DFT results

rev-vdW-DF2 run on a-SiO2 with 4.1 surface OH sites per nm², band of the antisymmetric C-H stretch of CH3 bonded to O (6 modes per cell) at the reacting site after the step O-H* + Si(nPr)(OMe)3 → O-Si(OMe)3* + C3H8, 1.5 nm² cell (remark: such values missed their lab check in r2SCAN+rVV10; one small patch, and a learned potential made the glass; the product may have lower forms) finished: intensity-weighted band center in the harmonic approximation = 3012 cm-1
DFT-PBEsol run on Si(111) covered with hydrogen except at the reacting site, band of the antisymmetric Si-H stretch of SiH3 bonded to Si (one mode per cell) at the reacting site after the step Si2H6(g) → Si2H5* + H* (at two neighbouring top atoms (bare Si and bare Si)), 1.2 nm² cell (remark: the product may have lower forms) finished: wave number (harmonic) = 2159 cm-1
rev-vdW-DF2 run on β-Si3N4(0001) with 6.0 NH2 and 6.0 NH per nm², band of the N-H stretch of weakly hydrogen-bonded NH bonded to two Si (one mode per cell) at the reacting site before the step N-H* + Ru(EtCp)(dmpd) → N-Ru(EtCp)* + Hdmpd (dmpd = 2,4-dimethylpentadienyl), 1.5 nm² cell (remark: such values missed their lab check in r2SCAN+rVV10) finished: wave number (harmonic) = 3261 cm-1
PBEsol at r2SCAN's lattice run on zinc-blende SiGe, complex formed by O in an interstitial position and O in an interstitial position, an ordered alloy, charge 0, Cs symmetry, local vibrational mode: the highest of 7, mainly a stretch of Si-O finished: ω_harm (64-site cell, 1 k-point) = 924 cm-1
DFT-PBEsol run on 4H-SiC(0001) surface with each topmost Si atom terminated by one H, band of the rock of CH3 bonded to N (mixed with the antisymmetric N-C stretch of CH3 bonded to N; the 3rd highest in wavenumber of 3 such; 6 modes per cell) at the reacting site after the step Si-H* + Hf(NMe2)4 → Si-Hf(NMe2)3* + HNMe2, 1.0 nm² cell (remark: the product may have lower forms) finished: intensity-weighted band center in the harmonic approximation = 1035 cm-1
DFT-PBEsol run on pristine m-HfO2(-111) surface, band of the skeletal bend at N bonded to two C and Hf (mixed with the Hf-N stretch of N bonded to two C and Hf; rock of CH3 bonded to N; the higher in wavenumber of 2 such; one mode per cell) at the reacting site after the step SiMe2(NMe2)2 → SiMe2(NMe2)* + NMe2*, 1.3 nm² cell (remark: such values missed their lab check in r2SCAN+rVV10; the product may have lower forms) finished: wave number (harmonic) = 510 cm-1